Task: estimate the SevenNet-l3i5 (machine-learned potential) result for Sc4AuGa3 (P4/mmm, No. 123).
Answer: atomic volume 19.3 Å^3/atom

Q: What does PBEsol give for a (001) film of RbNaCdO2 (about 7 Å thick (on the ordered crystal's own axes), with Cs for the outermost Rb)?
A: The electron affinity χ is 2.09 eV.

Q: What does HSE06 give for NaLi2Nb3Rh3In3 (Imm2) (remark: doubtful)?
A: The m_e* is 0.29 m_0.

Task: estimate the r2SCAN result for MgHg4Te5 (R3m, No. 160).
Answer: heat of formation -0.37 eV/atom

Q: What does r2SCAN give for the (010) surface of LiSeAsS (Cm) (13.2 Å film)?
A: The surface energy per unit area is 0.17 J/m2.

Q: What does r2SCAN give for a neutral Ti-on-Zr antisite in a sheet of ZrTiI4 (36-atom cell)?
A: The valence band maximum below the vacuum level is 4.32 eV.

Task: estimate the PET-OMat-S (machine-learned potential) result for a Ti dopant on an Y site (TiY) in YAg2Si2 (I4/mmm, No. 139) (1-in-5 replacement).
Answer: substitution energy 2.38 eV

Task: estimate the r2SCAN result for Pd2Ni3GeSi3 (Amm2, No. 38).
Answer: unit-cell edge length a 3.581 Å, b 10.81 Å, c lattice constant 6.014 Å, crystallographic density D_x 7.789 g/cm³, average nearest-neighbour interatomic distance 2.382 Å and average distance between Pd and its 5 nearest neighbours 2.520 Å

Task: estimate the BEEF-vdW result for the (10-10) surface plane of Pd2Bi (P-62m, No. 189) (20.0 Å thin film) (remark: doubtful: it includes the strain energy of another functional's geometry).
Answer: surface energy per unit area 0.79 J/m2

Q: What does HSE06 give for Ca6O5F (C2/m)?
A: The electronic density of states near the Fermi level (within about 0.4 eV) is 0.170 states/eV per atom.

Task: estimate the r²SCAN+SOC result for Al substituting for Ga in Ti5Ru4Ga (P4/mmm) (1 in 4).
Answer: electronic density of states near the Fermi level (within about 0.4 eV) 0.533 states/eV per atom

Q: What does HSE06 give for Bi substituting for W in WP2 (C2/m) (1 in 12)?
A: The electronic density of states near the Fermi level (within about 0.4 eV) is 0.256 states/eV per atom.

Q: What does PBEsol give for Co4PdNi (Amm2, No. 38)?
A: The atomic volume is 11.2 Å^3/atom.

Task: estimate the GAM result for the (110) surface plane of TiNbRu2 (P4/mmm, No. 123) (6.5 Å thin film) (remark: doubtful).
Answer: electronic density of states near the Fermi level (within about 0.2 eV) 0.865 states/eV per atom

Task: estimate the r2SCAN result for Sc2InN3 (Cmcm, No. 63).
Answer: atomic volume 11.8 Å^3/atom

Q: What does r2SCAN give for a S dopant on a Cl site (SCl) (6-fold site) in Cs2ScCl5 (P4/mmm, No. 123) (1-in-20 replacement)?
A: The substitution energy is 3.08 eV.